First-principles data

According to r²SCANh, Li7N2F in Cmmm, No. 65 has a magnetic moment of 0.00 μ_B/atom.

At the r²SCAN level, Li2CdPb in F-43m, No. 216 shows a density of 6.69 g/cc, an energy relative to competing phases of 11 meV per atom, an atomization energy per atom of 2.06 eV atom⁻¹ and a DOS at E_F of 0.11 per eV per atom.